Crystal, Symmetry, Case, Theory, Remark, Solution energy without ZPE correction [eV], E_sol incl. r2SCAN ZPE [eV]
TiC, Fm-3m, "Ar trapped at a vacancy of Ti, Ar next to 5 Ti and 9 C, host C displaced off the lattice sites, including the vacancy's formation, Ar taken from Ar gas, removed Ti referred to the pure element", RPBE on rescaled r2SCAN geometries, not checked against measurements, 10.96, 11.01